ωB97M-V//ωB97X-D3(BJ) predicts that gaseous Te(tBu)⁻ (anion of: (tert-butyl)tellurium) has a GS spin multiplicity of 1.
ωB97M-V//PBE0-D3(BJ) predicts that gaseous W(PF3)5 has a multiplicity of the most stable spin state of 1.
ωB97M-V//ωB97X-D3(BJ) predicts that gaseous NEt2⁺ (rearranged, cation of: diethylaminyl radical) has a GS spin multiplicity of 1.
ωB97M-V//ωB97X-D3(BJ) gives gaseous Ir(N2)⁻ (anion of: (dinitrogen)iridium) (remark: a ground state's spin is unsure) a GS spin multiplicity of 1.
ωB97M-V//ωB97X-D3(BJ) predicts that gaseous TaF3 (name: tantalum trifluoride) has a GS spin multiplicity of 1.
ωB97M-V//ωB97X-D3(BJ) gives gaseous MoBr5⁺ (cation of: molybdenum pentabromide) (remark: a ground state's spin is unsure) a GS spin multiplicity of 1.
ωB97M-V//ωB97X-D3(BJ) predicts that gaseous Ru(C2H5)F4 has a GS spin multiplicity of 4.
ωB97M-V//PBE0-D3(BJ) predicts that gaseous TiBr3 has a multiplicity of the most stable spin state of 2.